First-principles data

| formula | case | functional | remark | transition level below conduction band (+1/0) [eV] | transition level below conduction band (0/-1) [eV] | transition level above valence band (+1/0) [eV] | transition level above valence band (0/-1) [eV] |
|---|---|---|---|---|---|---|---|
| N on O's site in amorphous InGaZnO4 | at an O site originally bonded to Ga at 1.92 Å, Zn at 1.94 Å, Zn at 1.99 Å, Zn at 2.06 Å | hybrid DFT (HSE06) | a learned potential made the glass; not checked against measurements, and a related check on crystals missed; a single hole may be bound too weakly; one site in one model | 1.03 | 1.38 | 1.45 | 1.09 |